Within PBE, a two-dimensional (2D) nanosheet of InGaSSe (remark: doubtful) is found to have a CBM depth below vacuum of 4.69 eV. A two-dimensional (2D) nanosheet of BiCl3 was studied in rSCAN, where its CBM depth below vacuum equals 4.21 eV. A two-dimensional (2D) nanosheet of Pb2SSe (uniaxial ΔL/L_0 = +2% along the in-plane direction orthogonal to a shortest lattice vector) was studied in HSE06@PBE (remark: doubtful), where its CBM depth below vacuum equals 2.94 eV. Within HSE06@PBE, a two-dimensional (2D) nanosheet of GeBi2Se2Te2 (remark: doubtful) is found to have a CBM depth below vacuum of 5.02 eV. Within LDA, a sheet of SnScSbTe4 (remark: doubtful) is found to have a CBM depth below vacuum of 3.98 eV. Within HSE06, a sheet of HfZrSe4 (+2% uniaxial strain along a shortest lattice vector) is found to have a CBM depth below vacuum of 4.89 eV. Within HSEsol, a two-dimensional (2D) nanosheet of GaS (biaxial strain ε_∥ = +4.8%) is found to have a CBM depth below vacuum of 4.50 eV. A two-dimensional (2D) nanosheet of SnTe was studied in RPBE (remark: doubtful: the k-points may have missed a band edge, or a crossing of bands), where its CBM depth below vacuum equals 3.11 eV. A two-dimensional (2D) nanosheet of MgCdBr4 was studied in PBEsol, where its CBM depth below vacuum equals 3.71 eV. Within WC, a two-dimensional (2D) nanosheet of TeI (biaxial strain ε_∥ = +0.75%) is found to have a CBM depth below vacuum of 4.64 eV. Within WC, a sheet of BiVBr6 (+1% uniaxial strain along a shortest lattice vector) is found to have a CBM depth below vacuum of 5.72 eV. Within LDA, a two-dimensional (2D) nanosheet of NbReS3Se (remark: doubtful) is found to have a CBM depth below vacuum of 4.92 eV. A two-dimensional (2D) nanosheet of SbAlSe2Te was studied in PBEsol (remark: doubtful), where its CBM depth below vacuum equals 4.31 eV. A two-dimensional (2D) nanosheet of GeBiSbTe4 was studied in LDA (remark: doubtful), where its CBM depth below vacuum equals 4.18 eV. Within PBEsol, a two-dimensional (2D) nanosheet of SnPtTe4 (biaxial strain ε_∥ = +2.4%) is found to have a CBM depth below vacuum of 4.86 eV. Within LDA, a two-dimensional (2D) nanosheet of CdBi2S4 is found to have a CBM depth below vacuum of 5.62 eV. A two-dimensional (2D) nanosheet of PbBi2Te4 was studied in WC, where its CBM depth below vacuum equals 4.49 eV. A two-dimensional (2D) nanosheet of Sb4SeTe5 (biaxial strain ε_∥ = +1%) was studied in PBE0@PBE, where its CBM depth below vacuum equals 4.16 eV. A sheet of InS was studied in LDA, where its CBM depth below vacuum equals 4.66 eV. Within optB88-vdW, a two-dimensional (2D) nanosheet of HfNI (biaxial strain ε_∥ = -1%) is found to have a CBM depth below vacuum of 4.24 eV. A two-dimensional (2D) nanosheet of ZnSnO2 was studied in PBE (remark: doubtful), where its CBM depth below vacuum equals 2.10 eV. A two-dimensional (2D) nanosheet of TlBr (biaxial strain ε_∥ = +1.6%) was studied in r2SCAN, where its CBM depth below vacuum equals 2.37 eV. A two-dimensional (2D) nanosheet of Al2SeS was studied in PBE (remark: doubtful), where its CBM depth below vacuum equals 4.25 eV. A two-dimensional (2D) nanosheet of Hg6Si2O7 (+2.4% uniaxial strain along the shortest lattice vector, other dimensions fixed) was studied in PBE, where its CBM depth below vacuum equals 3.71 eV.